{"compound": "W3TaSi8", "space_group": "P2/m, monoclinic", "method": "r2SCAN", "density [g/cm³]": 9.683, "mean distance to the nearest neighbour [Å]": 2.618, "lattice constant a [Å]": 4.555, "lattice constant b [Å]": 4.561, "lattice constant c [Å]": 7.901, "β of the conventional cell [°]": 90.13}
{"compound": "ordered Sr0.5Ca0.5NbO3", "space_group": "Imm2, orthorhombic", "method": "r2SCAN", "density [g/cm³]": 5.333, "mean distance to the nearest neighbour [Å]": 2.117, "lattice constant a [Å]": 5.656, "lattice constant b [Å]": 7.941, "lattice constant c [Å]": 5.678, "mean distance from the Nb site to its 6 nearest neighbours [Å]": 2.028}
{"compound": "ordered Hf0.5Zr0.5GeO4", "space_group": "Pmm2, orthorhombic", "method": "PBEsol", "density [g/cm³]": 7.191, "mean distance to the nearest neighbour [Å]": 1.943, "lattice constant a [Å]": 3.358, "lattice constant b [Å]": 3.489, "lattice constant c [Å]": 10.70, "mean distance from the Ge site to its 4 nearest neighbours [Å]": 1.908}
{"compound": "ordered Sn0.25Ge0.75O", "space_group": "Pm, monoclinic", "method": "rev-vdW-DF2", "density [g/cm³]": 4.970, "mean distance to the nearest neighbour [Å]": 1.959, "lattice constant a [Å]": 4.631, "lattice constant b [Å]": 3.147, "lattice constant c [Å]": 9.185, "β of the conventional cell [°]": 90.70}
{"compound": "Al4SbPS3", "space_group": "P-6m2, hexagonal", "method": "PBE", "density [g/cm³]": 3.120, "mean distance to the nearest neighbour [Å]": 2.456, "lattice constant a [Å]": 7.669, "lattice constant c [Å]": 3.728, "mean distance from the Sb site to its 6 nearest neighbours [Å]": 2.787}
{"compound": "L12 TaIr3", "space_group": "Pm-3m", "system": "+1.5% biaxial strain in the (001) plane", "method": "r2SCAN", "density [g/cm³]": 20.76, "mean distance to the nearest neighbour [Å]": 2.765, "shortest distance from Ir to its first shell of neighbours [Å]": 2.765, "longest distance from Ir to its first shell of neighbours [Å]": 2.803, "strain normal to the (001) plane [%]": -1.236, "measured": "unstrained TaIr3 (Pm-3m): density 20.6 g/cm³ (approximate)"}
{"compound": "V2C", "space_group": "P-3m1", "method": "PBEsol", "density [g/cm³]": 5.954, "mean distance to the nearest neighbour [Å]": 2.006, "lattice constant a [Å]": 2.861, "lattice constant c [Å]": 4.480, "mean distance from the V site to its 3 nearest neighbours [Å]": 2.006, "measured": "density 5.75 g/cm³ (Mo2C type, x-ray), a = 2.906, c = 4.597 Å (Mo2C type, pseudohexagonal)"}
{"compound": "Sn3S2Se", "space_group": "P-3m1, trigonal", "method": "r2SCAN", "density [g/cm³]": 5.436, "mean distance to the nearest neighbour [Å]": 2.928, "lattice constant a [Å]": 4.160, "lattice constant c [Å]": 10.18, "mean distance from the Sn site to its 6 nearest neighbours [Å]": 2.941}
{"compound": "RbMg2BO3F2", "space_group": "R32, rhombohedral", "method": "PBE", "density [g/cm³]": 2.378, "mean distance to the nearest neighbour [Å]": 1.785, "lattice constant a [Å]": 4.944, "lattice constant c [Å]": 22.84, "mean distance from the Mg site to its 4 nearest neighbours [Å]": 1.939}
{"compound": "CoNi2Fe3", "space_group": "P3m1, trigonal", "method": "PBEsol", "density [g/cm³]": 8.753, "mean distance to the nearest neighbour [Å]": 2.394, "lattice constant a [Å]": 3.942, "lattice constant c [Å]": 4.846, "mean distance from the Fe site to its 14 nearest neighbours [Å]": 2.581}
{"compound": "CdZn5S6", "space_group": "P3m1, trigonal", "method": "PBE", "density [g/cm³]": 4.145, "mean distance to the nearest neighbour [Å]": 2.371, "lattice constant a [Å]": 3.894, "lattice constant c [Å]": 19.28, "mean distance from the S site to its 4 nearest neighbours [Å]": 2.395}
{"compound": "NiCo2S4", "space_group": "Fd-3m", "system": "+3% uniaxial strain along [001]", "method": "PBEsol", "density [g/cm³]": 5.142, "mean distance to the nearest neighbour [Å]": 2.169, "shortest distance from Co to its first shell of neighbours [Å]": 2.218, "longest distance from Co to its first shell of neighbours [Å]": 2.244, "mean transverse strain [%]": -0.858}
{"compound": "ordered Cd0.75Zn0.25Te", "space_group": "Cmmm, orthorhombic", "method": "PBEsol", "density [g/cm³]": 7.247, "mean distance to the nearest neighbour [Å]": 2.828, "lattice constant a [Å]": 8.423, "lattice constant b [Å]": 11.86, "lattice constant c [Å]": 4.190, "mean distance from the Te site to its first shell of neighbours [Å]": 2.923}
{"compound": "Fe2PtCo", "space_group": "Pmmm, orthorhombic", "method": "PBE", "density [g/cm³]": 11.88, "mean distance to the nearest neighbour [Å]": 2.543, "lattice constant a [Å]": 2.739, "lattice constant b [Å]": 3.432, "lattice constant c [Å]": 5.440, "mean distance from the Co site to its 12 nearest neighbours [Å]": 2.594}
{"compound": "HfZr2O6", "space_group": "C2, monoclinic", "method": "PBEsol", "density [g/cm³]": 3.393, "mean distance to the nearest neighbour [Å]": 1.946, "lattice constant a [Å]": 10.67, "lattice constant b [Å]": 6.192, "lattice constant c [Å]": 6.772, "β of the conventional cell [°]": 90.00}
{"compound": "spinel LiTi2O4", "space_group": "Fd-3m", "system": "-1.5% biaxial strain in the (001) plane", "method": "PBEsol", "density [g/cm³]": 3.850, "mean distance to the nearest neighbour [Å]": 1.974, "shortest distance from Li to its first shell of neighbours [Å]": 1.970, "longest distance from Li to its first shell of neighbours [Å]": 1.970, "strain normal to the (001) plane [%]": 1.515}
{"compound": "AgZnH3", "space_group": "Pm-3m, cubic", "method": "PBE", "density [g/cm³]": 5.971, "mean distance to the nearest neighbour [Å]": 1.982, "lattice constant a [Å]": 3.660, "mean distance from the Ag site to its 12 nearest neighbours [Å]": 2.588}
{"compound": "boron arsenide", "space_group": "Fm-3m, cubic", "method": "PBE", "density [g/cm³]": 5.791, "mean distance to the nearest neighbour [Å]": 2.308, "lattice constant a [Å]": 4.616, "shortest distance from B to another atom [Å]": 2.308, "measured": "BAs (F-43m): density 5.22 g/cm³"}
{"compound": "lithium bismuthate", "space_group": "R-3c, rhombohedral", "method": "LDA", "density [g/cm³]": 7.556, "mean distance to the nearest neighbour [Å]": 1.913, "lattice constant a [Å]": 5.335, "lattice constant c [Å]": 14.12, "mean distance from the Bi site to its 6 nearest neighbours [Å]": 2.097}
{"compound": "PtPd3Si4", "space_group": "R3, rhombohedral", "method": "r2SCAN", "density [g/cm³]": 8.971, "mean distance to the nearest neighbour [Å]": 2.480, "lattice constant a [Å]": 6.865, "lattice constant c [Å]": 8.526, "mean distance from the Pd site to its 13 nearest neighbours [Å]": 2.821}
{"compound": "Hf2CuAl", "space_group": "P3m1", "method": "PBE", "density [g/cm³]": 9.926, "mean distance to the nearest neighbour [Å]": 2.753, "lattice constant a [Å]": 3.102, "lattice constant c [Å]": 8.986, "mean distance from the Hf site to its 12 nearest neighbours [Å]": 3.052}
{"compound": "ordered Mg0.5Cd0.25Zn0.25O", "space_group": "Cm, monoclinic", "method": "PBEsol", "density [g/cm³]": 5.743, "mean distance to the nearest neighbour [Å]": 2.141, "lattice constant a [Å]": 10.74, "lattice constant b [Å]": 6.183, "lattice constant c [Å]": 7.587, "β of the conventional cell [°]": 90.10}
{"compound": "mackinawite (iron(II) sulfide)", "space_group": "P4/nmm, tetragonal", "method": "rVV10", "density [g/cm³]": 4.454, "mean distance to the nearest neighbour [Å]": 2.183, "lattice constant a [Å]": 3.613, "lattice constant c [Å]": 5.021, "mean distance from the S site to its 4 nearest neighbours [Å]": 2.183, "measured": "density 4.3 g/cm³ (mackinawite, natural mineral, minor Ni, calculated from X-ray cell), a = 3.673, c = 5.035 Å (mackinawite, natural mineral, minor Ni)"}
{"compound": "hcp iron", "space_group": "P6_3/mmc, hexagonal", "method": "PBEsol", "density [g/cm³]": 9.472, "mean distance to the nearest neighbour [Å]": 2.376, "lattice constant a [Å]": 2.428, "lattice constant c [Å]": 3.836, "mean distance from the Fe site to its 12 nearest neighbours [Å]": 2.402, "measured": "Fe (α, bcc, Im-3m): density 7.87 g/cm³ (298 K)"}